Q: What does DFT-PBE give for NbW₂ZrSe₈ (P3m1)?
A: The electronic density of states near the Fermi level (within about 0.4 eV) is 0.332 states/eV per atom.